Relaxed structures from a DFT study of the ligand transfer F* + BCl3 → Cl* + BFCl2, which hands Cl to a top Sc atom (originally bonded to 5 F) on ScF3(100) at its fivefold site

They can include metastable forms and reference structures, such as a clean host or a free molecule. Learned potentials proposed many of the starting structures, and made any amorphous part.

A slab (BCl3F90Sc30), relaxed in r2SCAN+rVV10 with the first 35 atoms held:
124
Lattice="12.7155 0 0 0 12.7155 0 0 0 27.5" pbc="T T F"
F 8.837 1.39 6.002
F 1.21 3.934 6.002
F 6.298 6.477 6
F 11.379 9.02 6.001
F 3.749 11.561 6.002
Sc 8.912 1.263 7.825
Sc 1.282 3.806 7.824
Sc 6.368 6.349 7.822
Sc 11.455 8.892 7.823
Sc 3.825 11.435 7.824
F 10.866 0.598 7.906
F 0.639 1.844 7.917
F 3.237 3.141 7.907
F 5.725 4.387 7.915
F 8.323 5.684 7.906
F 10.812 6.931 7.918
F 0.694 8.227 7.902
F 3.183 9.474 7.919
F 5.78 10.771 7.904
F 8.268 12.017 7.918
F 4.487 0.663 8.087
F 6.963 1.904 8.101
F 9.573 3.205 8.089
F 12.049 4.447 8.099
F 1.943 5.748 8.091
F 4.419 6.989 8.096
F 7.029 8.292 8.088
F 9.506 9.533 8.1
F 12.117 10.835 8.087
F 1.877 12.076 8.102
Sc 0.005 0.001 8.293
Sc 5.091 2.544 8.293
Sc 10.177 5.087 8.293
Sc 2.548 7.63 8.292
Sc 7.634 10.173 8.293
F 8.955 1.13 9.989
F 1.369 3.688 9.974
F 6.427 6.216 10.014
F 11.456 8.777 10.011
F 3.854 11.343 9.971
F 12.649 0.131 10.209
F 5.007 2.695 10.209
F 10.059 5.352 10.185
F 2.516 7.741 10.209
F 7.636 10.353 10.191
F 9.506 3.21 11.808
Sc 1.275 3.807 11.926
F 12.067 4.429 11.863
F 6.997 8.284 11.851
Sc 3.812 11.451 11.927
F 4.397 0.667 12.019
Sc 8.901 1.277 11.962
F 6.965 1.862 12.01
F 1.892 5.728 12.032
Sc 6.378 6.37 11.988
Sc 11.452 8.882 11.983
F 12.038 10.813 12.005
F 1.888 12.044 12.013
F 4.449 6.968 12.056
F 0.655 8.28 12.129
F 9.523 9.497 12.149
F 5.734 10.874 12.076
F 10.816 0.671 12.217
F 0.668 1.897 12.206
F 3.177 3.221 12.234
F 5.767 4.457 12.237
Sc 10.179 5.063 12.177
F 3.22 9.534 12.198
Sc 7.622 10.175 12.206
F 8.319 12.066 12.211
Sc 5.089 2.554 12.271
F 8.29 5.738 12.289
F 10.842 6.961 12.275
Sc 2.555 7.627 12.278
Sc 12.708 12.703 12.271
F 8.907 1.637 13.985
F 1.078 3.956 13.998
F 11.549 8.961 14.046
F 3.814 11.546 14.009
F 10.374 4.63 14.118
F 6.341 6.625 14.058
F 7.286 9.834 14.114
F 5.12 2.475 14.223
F 2.547 7.554 14.238
F 0.089 12.534 14.217
F 8.065 12.103 15
F 9.518 9.648 15.743
F 8.324 5.689 15.755
F 10.834 6.825 15.782
F 10.726 0.536 15.94
Sc 8.805 1.07 15.887
Sc 1.24 3.786 15.906
Sc 3.794 11.489 15.932
Sc 6.446 6.485 16.023
Sc 11.357 8.791 15.979
Sc 7.658 10.374 16.012
F 0.617 1.907 16.077
F 3.115 3.202 16.085
F 5.798 4.577 16.118
Sc 10.146 4.912 16.061
F 3.195 9.594 16.149
F 7.005 1.854 16.213
F 0.532 8.195 16.238
F 4.405 0.634 16.259
Sc 5.104 2.619 16.349
F 9.494 3.028 16.341
F 1.863 5.649 16.257
F 4.545 7.042 16.261
F 7.071 8.421 16.309
F 12.013 10.653 16.343
F 5.692 10.879 16.268
F 1.927 12.036 16.295
Sc 12.65 12.637 16.344
F 12.071 4.365 16.411
Sc 2.539 7.624 16.378
Cl 8.413 12 17.781
F 9.868 5.545 18.053
F 12.553 0.152 18.154
F 5.021 2.718 18.172
F 2.548 7.68 18.205
Cl 9.918 8.252 18.351
Cl 7.352 6.418 18.575
B 9.238 6.543 18.869
F 9.486 6.332 20.153

A slab (BCl3F90Sc30), relaxed in r2SCAN+rVV10 with the first 35 atoms held:
124
Lattice="12.7155 0 0 0 12.7155 0 0 0 27.5" pbc="T T F"
F 8.837 1.39 6.002
F 1.21 3.934 6.002
F 6.298 6.477 6
F 11.379 9.02 6.001
F 3.749 11.561 6.002
Sc 8.912 1.263 7.825
Sc 1.282 3.806 7.824
Sc 6.368 6.349 7.822
Sc 11.455 8.892 7.823
Sc 3.825 11.435 7.824
F 10.866 0.598 7.906
F 0.639 1.844 7.917
F 3.237 3.141 7.907
F 5.725 4.387 7.915
F 8.323 5.684 7.906
F 10.812 6.931 7.918
F 0.694 8.227 7.902
F 3.183 9.474 7.919
F 5.78 10.771 7.904
F 8.268 12.017 7.918
F 4.487 0.663 8.087
F 6.963 1.904 8.101
F 9.573 3.205 8.089
F 12.049 4.447 8.099
F 1.943 5.748 8.091
F 4.419 6.989 8.096
F 7.029 8.292 8.088
F 9.506 9.533 8.1
F 12.117 10.835 8.087
F 1.877 12.076 8.102
Sc 0.005 0.001 8.293
Sc 5.091 2.544 8.293
Sc 10.177 5.087 8.293
Sc 2.548 7.63 8.292
Sc 7.634 10.173 8.293
F 8.95 1.13 9.994
F 1.337 3.696 9.976
F 6.427 6.209 9.984
F 11.493 8.763 10.006
F 3.885 11.332 9.977
F 12.653 0.139 10.206
F 5.027 2.694 10.208
F 10.098 5.32 10.193
F 2.487 7.757 10.209
F 7.568 10.362 10.194
F 9.506 3.207 11.819
Sc 1.276 3.803 11.93
Sc 6.369 6.365 11.94
F 6.968 8.287 11.86
Sc 3.818 11.446 11.932
F 4.415 0.66 12.01
Sc 8.908 1.274 11.97
F 6.972 1.866 12.034
F 12.062 4.418 11.97
F 1.882 5.729 12.013
F 4.445 6.958 12.015
Sc 11.449 8.883 11.981
F 9.515 9.494 12.027
F 12.054 10.812 11.984
F 1.898 12.045 11.998
F 10.821 0.661 12.211
F 0.673 1.894 12.203
F 3.184 3.218 12.191
F 5.769 4.458 12.231
Sc 10.169 5.063 12.203
F 8.279 5.756 12.237
F 0.649 8.28 12.208
F 3.221 9.531 12.2
Sc 7.629 10.171 12.214
F 5.734 10.854 12.179
F 8.311 12.065 12.217
Sc 5.092 2.55 12.269
F 10.844 6.958 12.274
Sc 2.552 7.623 12.273
Sc 0 12.698 12.269
F 8.928 1.617 13.998
F 1.167 3.937 14.003
F 6.353 6.606 14.024
F 11.397 9.052 14.026
F 3.784 11.571 14.01
F 7.49 9.777 14.147
F 5.084 2.488 14.221
F 10.169 4.66 14.157
F 2.64 7.504 14.224
F 0.097 12.55 14.215
F 8.168 12.056 15.041
F 10.762 6.849 15.595
Sc 8.825 1.086 15.91
Sc 1.254 3.779 15.916
Sc 6.392 6.493 15.949
Sc 3.802 11.483 15.929
F 10.74 0.547 15.982
F 0.576 8.18 16.044
Sc 11.392 8.773 15.978
F 0.63 1.903 16.091
F 3.126 3.191 16.137
F 5.779 4.585 16.106
Sc 10.143 4.97 16.125
F 8.257 5.716 16.095
F 9.5 9.524 16.093
F 3.225 9.581 16.118
Sc 7.682 10.362 16.07
F 7.007 1.861 16.151
F 5.714 10.879 16.214
F 4.419 0.626 16.275
F 12.071 4.372 16.302
F 1.868 5.641 16.28
F 4.517 7.007 16.294
F 6.952 8.398 16.327
F 12.042 10.653 16.292
F 1.942 12.029 16.298
Sc 12.665 12.63 16.349
Sc 5.11 2.606 16.351
F 9.496 3.06 16.382
Sc 2.529 7.621 16.36
Cl 8.327 12.064 17.82
F 11.06 8.009 17.939
F 10.362 5.802 18.025
F 12.59 0.128 18.161
F 5.107 2.722 18.174
F 2.472 7.748 18.18
B 10.325 7.073 18.769
Cl 8.574 7.607 18.848
Cl 11.151 6.86 20.334

A slab (ClF89Sc30), relaxed in r2SCAN+rVV10 with the first 35 atoms held:
120
Lattice="12.7155 0 0 0 12.7155 0 0 0 27.5" pbc="T T F"
F 8.837 1.39 6.002
F 1.21 3.934 6.002
F 6.298 6.477 6
F 11.379 9.02 6.001
F 3.749 11.561 6.002
Sc 8.912 1.263 7.825
Sc 1.282 3.806 7.824
Sc 6.368 6.349 7.822
Sc 11.455 8.892 7.823
Sc 3.825 11.435 7.824
F 10.866 0.598 7.906
F 0.639 1.844 7.917
F 3.237 3.141 7.907
F 5.725 4.387 7.915
F 8.323 5.684 7.906
F 10.812 6.931 7.918
F 0.694 8.227 7.902
F 3.183 9.474 7.919
F 5.78 10.771 7.904
F 8.268 12.017 7.918
F 4.487 0.663 8.087
F 6.963 1.904 8.101
F 9.573 3.205 8.089
F 12.049 4.447 8.099
F 1.943 5.748 8.091
F 4.419 6.989 8.096
F 7.029 8.292 8.088
F 9.506 9.533 8.1
F 12.117 10.835 8.087
F 1.877 12.076 8.102
Sc 0.005 0.001 8.293
Sc 5.091 2.544 8.293
Sc 10.177 5.087 8.293
Sc 2.548 7.63 8.292
Sc 7.634 10.173 8.293
F 8.957 1.142 9.993
F 1.329 3.699 9.974
F 6.413 6.202 9.974
F 11.514 8.771 9.977
F 3.902 11.324 9.979
F 12.653 0.126 10.208
F 5.033 2.699 10.207
F 10.111 5.256 10.205
F 2.475 7.765 10.209
F 7.552 10.363 10.197
F 6.981 8.282 11.836
F 9.528 3.194 11.914
Sc 1.274 3.804 11.93
Sc 6.37 6.362 11.926
Sc 11.452 8.88 11.93
Sc 3.825 11.444 11.932
F 4.44 0.649 12.001
Sc 8.909 1.266 11.969
F 6.978 1.88 12.027
F 12.072 4.43 12.009
F 1.895 5.73 12.012
F 4.446 6.971 12.009
F 9.529 9.515 11.99
F 12.075 10.797 12.004
F 1.908 12.054 11.99
F 10.819 0.63 12.205
F 0.661 1.895 12.204
F 3.182 3.2 12.167
F 5.753 4.464 12.246
F 8.269 5.746 12.215
F 10.834 6.978 12.213
F 0.641 8.275 12.219
F 3.21 9.535 12.201
Sc 7.633 10.159 12.219
F 5.732 10.826 12.23
F 8.291 12.057 12.21
Sc 5.093 2.55 12.266
Sc 10.171 5.065 12.267
Sc 2.553 7.623 12.271
Sc 0.006 12.699 12.269
F 8.909 1.545 13.991
F 1.223 3.93 13.998
F 6.347 6.651 14
F 11.344 9 14.002
F 3.768 11.583 14.008
F 5.061 2.472 14.218
F 10.206 4.911 14.223
F 2.627 7.529 14.227
F 7.574 9.686 14.155
F 0.105 12.538 14.216
F 8.216 11.984 15.038
Sc 8.825 1.061 15.909
Sc 1.26 3.792 15.914
Sc 6.398 6.479 15.916
Sc 11.424 8.825 15.911
Sc 3.81 11.482 15.923
F 10.738 0.487 16
F 6.987 1.804 16.125
F 0.647 1.902 16.081
F 5.764 4.581 16.063
F 8.233 5.763 16.109
F 10.802 6.957 16.139
F 0.589 8.223 16.08
F 3.232 9.585 16.133
Sc 7.694 10.329 16.072
F 3.131 3.182 16.173
F 9.545 9.512 16.243
F 5.727 10.836 16.153
F 4.43 0.61 16.301
Sc 5.114 2.598 16.347
F 9.482 2.965 16.298
F 12.113 4.373 16.289
F 1.904 5.655 16.261
F 4.533 7.034 16.299
F 12.069 10.67 16.298
F 1.952 12.026 16.295
Sc 10.126 4.936 16.365
Sc 2.551 7.624 16.364
F 7.024 8.356 16.436
Sc 12.684 12.662 16.351
Cl 8.268 12.028 17.831
F 12.618 0.103 18.171
F 5.139 2.734 18.17
F 10.062 5.108 18.183
F 2.467 7.748 18.187
